Simulation summary

When tetragonal Au4Pt5 [I4/mmm, No. 139] is calculated with r2SCAN+rVV10, the D_calc is 20.30 g/cm3, the decomposition energy (negative if stable) is 54 meV per atom, the crystal binding energy relative to isolated atoms is 4.98 eV per atom and the DOS at EF is 0.62 per eV per atom. When Al in an interstitial position in monoclinic HfO2 [P21/c, No. 14] is calculated with r2SCAN, against HSE06's band edges, the donor ionisation energy (EC − ED) is 0.44 eV, the acceptor CTL w.r.t. VBM is 5.24 eV and the trap depth of the deepest defect level, relative to the nearest band edge is 1.33 eV. When Pd3Bi2Se2 [C2/m] is calculated with r2SCAN, the net magnetic moment μ is 0.0 μ_B/atom. When α-V2O5 is calculated with r2SCAN+U, the volume expansion upon Li insertion is 12.0 %, the average Li intercalation voltage is 3.34 V, the E_hull of the Li-filled phase (that phase excluded from the hull) is 43 meV per atom, the moles of Li atoms taken up per mole of host formula units is 1 and the average binding energy of interstitial Li is 3.34 eV. When trigonal Zn2SrP2 [P-3m1, No. 164] is calculated with HSE06+D3, the average volume per atom is 20 Å^3/atom. We ran r2SCAN on tetragonal MoSc2O6 [P42/mnm, No. 136] and found that its high-frequency dielectric constant ε∞ (r2SCAN) is 5.66. We ran r2SCAN+rVV10 on the monoclinic LuSb15Br48 (001) surface [Cm, No. 8] and found that its surface energy σ is 0.1 J/m2. We ran r2SCAN on rhombohedral GaLaO3 and found that its high-frequency dielectric constant ε∞ (r2SCAN) is 4.65. When Mg in an interstitial position in rhombohedral As2Te2S [R-3m, No. 166] is calculated with r2SCAN+rVV10, against HSE06's band edges (remark: relaxed again to a volume 8% larger than its try's), the donor ionisation energy (EC − ED) is 0.43 eV and the trap depth of the deepest defect level, relative to the nearest band edge is 0.43 eV. We ran r2SCAN on tetragonal InNi6As [P4/mmm, No. 123] (remark: the magnetic order is undecided) and found that its net magnetic moment μ is 0.0 μ_B/atom. We ran r2SCAN+U on the rhombohedral MgTiMoP3O12 (01-12) surface [R3c, No. 161] and found that its surface energy σ is 0.8 J/m2. We ran r2SCAN on the antiperovskite InLu3N (211) surface [Pm-3m, No. 221] and found that its WF is 3.0 eV. We ran r2SCAN+rVV10 on CaIrBe [P4/nmm] (remark: the magnetic order is undecided) and found that its largest site-resolved magnetic moment is 0.01 μ_B, its volume magnetization μ0M is 0.02 T and its unsigned degree of spin polarisation at EF is 1 %. When the (11-20) surface of Rh3CuAl2 [P-3m1] is calculated with r2SCAN (remark: on (11−20), O next to Al, H to Rh), the DFT-r2SCAN reaction barrier for H2O dissociation starting from the free molecule and clean surface is 0.06 eV, the r2SCAN activation energy for dissociation of adsorbed H2O is 0.50 eV and the r2SCAN transition-state energy for H2O dissociation is 0.057 eV. We ran r2SCAN on tetragonal Os2CoB2 [P4/mbm, No. 127] (remark: the magnetic order is undecided) and found that its largest site-resolved magnetic moment is 0.32 μ_B, its volume magnetization μ0M is 0.00 T, its unsigned degree of spin polarisation at EF is 0.00 % and its energy of the lowest non-ferromagnetic order relative to the ferromagnetic state is -1 meV per magnetic atom. When O in an interstitial position in trigonal MoVC [P3m1, No. 156] is calculated with r2SCAN, the binding energy of an extra oxygen atom to the host lattice is 1.60 eV, the V(host + one O atom) − V(host) is 9.4 Å³ and the total magnetic moment of the cell with one extra O atom relative to the pristine cell is 0.00 μ_B.